DFT-PBEsol predicts that Ca2CoNiP4Pt2 [C222, orthorhombic] has a bulk modulus K of 132 GPa.
PET-OMAD-S (machine-learned potential) predicts that AgPtY2 [Amm2, orthorhombic] has a bulk modulus K of 86 GPa.